Simulation summary

Task: estimate the AM05+U result for CuO (P4_2/mmc).
Answer: lowest optical phonon at the zone centre (negative if imaginary) 166.7 cm⁻¹